DFT results

- L10 VIr (P4/mmm), Al substituting for V, 1 in 16: r²SCAN+SOC density of states within about 0.4 eV of the Fermi level 0.993 states/eV per atom
- Sc2BiTe (C2/m): GGA-PBEsol density of states within about 0.4 eV of the Fermi level 0.563 states/eV per atom, shear modulus (Hill average) 34.70 GPa, Young's modulus (Hill average) 88.71 GPa, Poisson's ratio (Hill average) 0.278, longitudinal speed of sound in a polycrystal 4.019 km/s, transverse speed of sound in a polycrystal 2.228 km/s
- Cu₅PdAu₆In₄ (Fmmm, No. 69): GGA-PBEsol (remark: doubtful) density of states within about 0.4 eV of the Fermi level 0.344 states/eV per atom, energy of mixing from Pd3Au3In2 and Cu3Au3In2 in the Pmmm structure 4.096 meV/atom
- Rh₅Ge₂Si (Pbam, No. 55), In replacing Si (In_Si), 1 in 4: r²SCAN density of states within about 0.4 eV of the Fermi level 0.512 states/eV per atom
- TaWS₃Se, neutral S vacancy (V_S) (site 1 of 3) in a sheet, 36-atom cell: HSE density of states within about 0.4 eV of the Fermi level 0.348 states/eV per atom
- SrAu₂AgZn₂ (P3̄m1, No. 164): r²SCAN (remark: doubtful) density of states within about 0.4 eV of the Fermi level 0.386 states/eV per atom
- Sr₃Pd₄Sn₇ (P1̄, No. 2), neutral Sn vacancy (V_Sn) (5-fold site), 28-atom cell: r²SCAN density of states within about 0.4 eV of the Fermi level 0.424 states/eV per atom
- Ti₄P₃ (I4̄3d, No. 220), neutral Ti self-interstitial (Tiᵢ), 28-atom cell: HSE density of states within about 0.4 eV of the Fermi level 0.451 states/eV per atom
- Nb8Mn5Fe3 (Pm-3m): mBEEF density of states within about 0.4 eV of the Fermi level 0.576 states/eV per atom, spin polarisation near the Fermi level 33.84 %, largest spin moment on one atom 1.746 μB
- Ra₂CuPoO₆ (Fm3̄m, No. 225), Se replacing Po (Se_Po), 1 in 4: BEEF-vdW density of states within about 0.4 eV of the Fermi level 0.571 states/eV per atom
- In3AlN3As (P3m1), Sn substituting for As, 1 in 4: HSE density of states within about 0.4 eV of the Fermi level 0.101 states/eV per atom
- Ca₃Pt₇Cu₂ (C2/m, No. 12), neutral Cu antisite on the Ca site (Cu_Ca) (16-fold site), 36-atom cell: HSE density of states within about 0.4 eV of the Fermi level 0.406 states/eV per atom